DFT results

crystal  space group  theory  PDOS(EF) of rhodium 4d orbitals per eV per atom of Rh  PDOS(EF) of zinc 3d orbitals per eV per atom of Zn
MgRh6Zn5  Immm  DFT (r2SCAN)  0.74  0.025